DFT results

Calculations on the monoclinic LaScNiS₃ (010) surface (P2₁/m) (3.7 Å film) with HSE06 yield a calculated bandgap energy of 1.71 eV.

Calculations on a (100) film of Pb2SnS3 (about 8 Å thick ({110} on the underlying cubic axes), with Cd for the outermost Pb) with HSE06 yield a conduction band minimum below the vacuum level of 3.85 eV.

Calculations on monoclinic Na₃CuHg₂Ge₂S₈ (C2) with r2SCAN yield an average volume per atom of 23.6 Å3/atom.

Calculations on the rhombohedral gallium fluoride (101̄0) surface (4.3 Å film) with HISS (remark: doubtful: the cells may differ in a second way, such as a distortion that only some of them made, so their differences needn't come from the stated change) yield a calculated lowest direct bandgap of 8.377 eV. In experiments on bulk GaF3 (R-3c), the band gap is 9.8 eV.